Calculated properties

We ran rVV10 on Li substituting for Nb in 1T-NbS2 (space group P-3m1) (1 in 9) and found that its substitution energy is 1.0 eV. We ran DFT-r2SCAN on the Cd_Cu defect in 3R delafossite YCuO2 (1 in every 7 substituted) and found that its substitution energy is 1.1 eV. We ran PET-MAD-S 1.6 (machine-learned potential) on F substituting for B in TiB (space group Pnma) (1 in 16) and found that its substitution energy is -1.0 eV. We ran rev-vdW-DF2 on In substituting for Mo (site 3 of 3) in TiMo3S5Se3 (space group Cm) (1 in 6) (remark: doubtful: it includes the strain energy of another functional's geometry) and found that its substitution energy is 3.4 eV. We ran WC on In substituting for Zr in c-Zr3N4 (space group I-43d) (1 in 12) (remark: doubtful: it includes the strain energy of another functional's geometry) and found that its substitution energy is 6.2 eV. We ran SevenNet-0 (machine-learned potential) on Sn substituting for Nb in A15 Nb3Ge (space group Pm-3n) (1 in 24) and found that its substitution energy is 0.9 eV. When the Ga_Pt defect in Cr1 Pd6 Pt1 (space group No. 123) (1 in every 4 substituted) is calculated with DFT-PBEsol, the substitution energy is -1.8 eV. When the Ca_Mg defect in Ba2 Mg1 Mo1 O6 (space group No. 225) (1 in every 4 substituted) is calculated with DFT-r2SCAN, the substitution energy is 0.0 eV. We ran DFT-r2SCAN on In substituting for Ga in Ga4GeSb2Te (space group I-42m) (1 in 16) and found that its substitution energy is 0.1 eV. When the Ga_Al defect in Al2 Ir3 Mn1 (space group No. 164) (1 in every 12 substituted) is calculated with DFT-r2SCAN, the substitution energy is 1.1 eV. We ran r2SCAN+D3(BJ) on the F_O defect (site 8 of 8) in Hf1 Nb1 O8 Ti2 (space group No. 25) (1 in every 16 substituted) and found that its substitution energy is 0.1 eV. We ran PET-OMAD-S (machine-learned potential) on the Na_Pb defect (site 1 of 3) in Pb6 Se5 Te1 (space group No. 164) (1 in every 18 substituted) and found that its substitution energy is -1.0 eV. When the As_S defect (next to 1 Cu, 1 Mn and 2 Zr) in Cu1 Mn1 S4 Zr1 (space group No. 74) (1 in every 16 substituted) is calculated with DFT-PBEsol, the substitution energy is 1.7 eV. We ran r2SCAN+SOC on Pb substituting for Cu in MgCu2GeTe4 (space group I-42m) (1 in 10) (remark: doubtful: it includes the strain energy of another functional's geometry) and found that its substitution energy is 0.9 eV. When the Mn_Zr defect (next to 4 Mo and 9 Zr) in Mo1 Zr5 (space group No. 123) (1 in every 20 substituted) is calculated with r2SCAN+rVV10, the substitution energy is 0.2 eV. When the Zr_Cr defect (12-fold site) in C6 Cr23 (space group No. 225) (1 in every 23 substituted) is calculated with SevenNet-l3i5 (machine-learned potential), the substitution energy is 0.7 eV.